Calculated properties

When Mg3ZrIr4 (space group P4/mmm, #123) is calculated with LAK, the ΔEf is -0.69 eV atom⁻¹. When ordered Cd0.5Zn0.5SnO3 (space group R3, #146) (cell parameters taken from CoZnSn2O6) is calculated with DFT (r2SCAN), the minimum optical phonon frequency ω_min at the Γ point (imaginary modes negative) is 126.5 cm^-1. When CaAu2Si2 (space group Fmmm, #69) is calculated with r2SCAN+rVV10, the density of electronic states g(E) within roughly 0.4 eV on either side of the Fermi level is 0.280 states/eV per atom. We ran DFT (PBEsol) on W4MoAl (space group P4/mmm) and found that its density of electronic states g(E) within roughly 0.2 eV on either side of the Fermi level is 1.002 states/eV per atom, its VRH shear modulus G is 86.53 GPa, its polycrystalline Young's modulus (Hill) is 233.4 GPa, its elastic stiffness constant C11 is 395.1 GPa, its elastic stiffness constant C12 is 180.0 GPa and its elastic stiffness constant C13 is 215.1 GPa. We ran PBEsol0 on AgTlGeSe4 (space group I-4, #82) and found that its computed E_gap is 1.67 eV. When SnHfSi2O7 (space group C2, #5) is calculated with DFT (PBEsol), the average electron effective mass is 1.16 mₑ. We ran DFT (PBEsol) on LaAuAs (space group P3m1) and found that its density of electronic states g(E) within roughly 0.2 eV on either side of the Fermi level is 0.682 states/eV per atom, its average vF is 3.625 10⁵ m/s, its VRH shear modulus G is 42.28 GPa, its polycrystalline Young's modulus (Hill) is 109.7 GPa, its elastic stiffness constant C11 is 174.3 GPa and its elastic stiffness constant C12 is 74.24 GPa. When HfNb2Se6 (space group P-31m, #162) is calculated with rVV10, the cell volume per atom is 23.6 Å³ per atom.